CaTlSbBr2Cl4 (space group C2), +1.5% uniaxial strain along [001] | r2SCAN meta-GGA (remark: without LO-TO splitting) | highest Γ-point phonon frequency 240 cm^-1
CsCl-type IrAl, +0.75% biaxial strain in the (110) plane | MACE-MPA-0 (machine-learned potential) (remark: without LO-TO splitting) | highest Γ-point phonon frequency 258 cm^-1
Be3MgSeTe3 (space group R3m), -0.8% uniaxial strain along [0001] | DFT (PBEsol) (remark: without LO-TO splitting) | highest Γ-point phonon frequency 541 cm^-1
GaAl2BAs4 (space group Pmm2) | PET-OMat-S (machine-learned potential) (remark: without LO-TO splitting) | highest Γ-point phonon frequency 574 cm^-1
RbCaSbI6 (space group P312), +1.5% biaxial strain in the (0001) plane | DFT (PBEsol) (remark: without LO-TO splitting) | highest Γ-point phonon frequency 184 cm^-1
Cs2TeI4 (space group I4/mmm) | HISS (remark: without LO-TO splitting) | highest Γ-point phonon frequency 123 cm^-1
gamma′-trinickel aluminide (space group Pm-3m), +1% uniaxial strain along [001] | r2SCAN meta-GGA (remark: without LO-TO splitting) | highest Γ-point phonon frequency 345 cm^-1
Co2Al2Si (space group P-3m1) | r2SCAN meta-GGA (remark: without LO-TO splitting) | highest Γ-point phonon frequency 399 cm^-1
TaNi (space group P4/mmm) | HSE06 hybrid DFT (remark: without LO-TO splitting) | highest Γ-point phonon frequency 218 cm^-1
InGaB2N4 (space group I-42m), -0.8% biaxial strain in the (110) plane | DFT (PBEsol) (remark: without LO-TO splitting) | highest Γ-point phonon frequency 906 cm^-1
Ag4Al3 (space group Immm), +2% biaxial strain in the (001) plane | EAM (force field) (remark: doubtful: it relaxed to a cell whose proportions differ from the given one's by over 8%; without LO-TO splitting) | highest Γ-point phonon frequency 243 cm^-1
L12 Pt3In (space group Pm-3m), +2.25% uniaxial strain along [111], other dimensions held | HSE06 hybrid DFT (remark: without LO-TO splitting) | highest Γ-point phonon frequency 176 cm^-1